First-principles data

| crystal | system | theory | remark | result |
|---|---|---|---|---|
| antipolar o-HfO2 (Pbca) with 18.8% Lu cation substitution compensated by 4.69% vacancies on the O sublattice | stress-free, one quasi-random Hf26Lu6O61 cell | r2SCAN+rVV10 | - | effective coordination number of Lu 6.6; mean bond length of Lu 2.252 Å; effective coordination number of Hf 6.6; mean bond length of Hf 2.124 Å; effective coordination number of O 3.4; mean bond length of O 2.142 Å |
| F on O's site in amorphous InGaZnO4 of low density (5.24 g/cm³) | charge -1, as a fluoride ion, with two electrons trapped near it, with F bonded to Ga at 1.94 Å, Ga at 2.00 Å | DFT (r2SCAN) | a learned potential made the glass | highest harmonic wavenumber of the defect's atoms, with the host held 380 cm-1; Bader charge of that F -0.79 e |